Calculated properties

| compound | system | functional | remark | surface stress along the cell's 5.01 Å edge (positive if tensile) [N/m] | surface stress perpendicular to the cell's 5.01 Å edge (positive if tensile) [N/m] | magnitude of the shear surface stress along the cell's 5.01 Å edge [N/m] |
|---|---|---|---|---|---|---|
| a free-standing (100) film of 6 cation layers cut from polar orthorhombic (Pca21) HfO2 | polar axis c, with 1 NH3 taken up on each face per 25 Å² cell | r2SCAN+rVV10 | not checked against measurements | -0.22 | -0.72 | 3.15 |